1. Co$_2$CuAuAs$_2$ (P$\bar{4}$m2, #115): PBE density 10.02 g/cm³, mean distance to the nearest neighbour 2.411 Å, lattice constant a 3.471 Å, lattice constant c 7.269 Å, mean distance from the Co site to its 9 nearest neighbours 2.612 Å
2. SnZnO$_3$ (Pnma, #62): PBE density 6.723 g/cm³, mean distance to the nearest neighbour 2.037 Å, lattice constant a 5.381 Å, lattice constant b 7.933 Å, lattice constant c 5.371 Å, shortest distance from Sn to another atom 2.057 Å
3. Sn$_4$C$_3$Ge (Amm2, #38): r2SCAN density 6.370 g/cm³, mean distance to the nearest neighbour 2.261 Å, lattice constant a 3.739 Å, lattice constant b 7.587 Å, lattice constant c 10.72 Å, mean distance from the Sn site to its first shell of neighbours 2.262 Å
4. In2CO (P-6m2): LDA density 7.196 g/cm³, mean distance to the nearest neighbour 2.210 Å, lattice constant a 3.828 Å, lattice constant c 4.686 Å, mean distance from the In site to its 5 nearest neighbours 2.263 Å
5. Ga$_2$Ge$_2$Te$_5$ (P$\bar{3}$m1, #164): rVV10 density 5.965 g/cm³, mean distance to the nearest neighbour 2.887 Å, lattice constant a 4.207 Å, lattice constant c 16.76 Å, mean distance from the Ga site to its 6 nearest neighbours 2.978 Å
6. Sn$_3$Mg (P6$_3$/mmc, #194): PBE density 6.032 g/cm³, mean distance to the nearest neighbour 3.289 Å, lattice constant a 6.628 Å, lattice constant c 5.506 Å, mean distance from the Sn site to its 12 nearest neighbours 3.335 Å
7. bcc Ta: PBEsol (remark: doubtful) density 16.96 g/cm³, mean distance to the nearest neighbour 2.844 Å, mean distance from the Ta site to its 8 nearest neighbours 2.844 Å; vs observed: density = 16.6 g/cm³ (cubic)
8. NbW2ReTe8 (Pmm2): rev-vdW-DF2 density 8.924 g/cm³, mean distance to the nearest neighbour 2.738 Å, lattice constant a 3.565 Å, lattice constant b 14.13 Å, lattice constant c 6.158 Å, mean distance from the Te site to its 3 nearest neighbours 2.750 Å
9. TiSSe (P3m1, #156): PBE+D3(BJ) density 4.542 g/cm³, mean distance to the nearest neighbour 2.449 Å, lattice constant a 3.417 Å, lattice constant c 5.744 Å, mean distance from the Ti site to its 6 nearest neighbours 2.476 Å
10. Bi$_2$Cd (P6/mmm, #191): PBE density 9.578 g/cm³, mean distance to the nearest neighbour 3.283 Å, lattice constant a 5.654 Å, lattice constant c 3.321 Å, mean distance from the Cd site to its 14 nearest neighbours 3.614 Å
11. ZnCuMgO$_3$ (P3m1, #156): PBEsol density 4.807 g/cm³, mean distance to the nearest neighbour 1.949 Å, lattice constant a 3.212 Å, lattice constant c 7.779 Å, mean distance from the Cu site to its 4 nearest neighbours 1.956 Å
12. AuBaTeF (P4/nmm, #129): LDA density 8.871 g/cm³, mean distance to the nearest neighbour 2.717 Å, lattice constant a 4.491 Å, lattice constant c 8.925 Å, mean distance from the Au site to its 4 nearest neighbours 2.810 Å